Computed values

| Crystal | Case | Functional | Remark | Log10 of the rate constant of the reaction from the adsorbed state in s⁻¹ (250 °C) |
|---|---|---|---|---|
| a-SiO2 with an OH site density of 4.1 sites/nm² | reaction O-[C3H9Si]* + HfCp(NMe2)3 → O-Hf(C5H5)(NMe2)2* + [C3H9Si]NMe2 (HfCp(NMe2)3 = (cyclopentadienyl)tris(dimethylamido)hafnium) at a full inhibitor layer of (dimethylamino)trimethylsilane (bound by SiMe3(NMe2) + H* → SiC3H9* + C2H7N; 2.8 per nm²), surface cell area 1.45 nm², p = 10 Pa | transition-state theory on rev-vdW-DF2//r²SCAN+rVV10 | not checked against measurements; an unconfirmed saddle; one patch of a glass that a learned potential made; the slab has a lower form; with estimated vibrations | -17.4 |